First-principles data

* trigonal HfPtSe2Te2 (space group P3m1, No. 156), v_Pt⁰ center, 24-atom cell, from the pure elements: PET-OMat-S (machine-learned potential) (remark: doubtful: it includes the strain energy of another functional's geometry) E_form 2.78 eV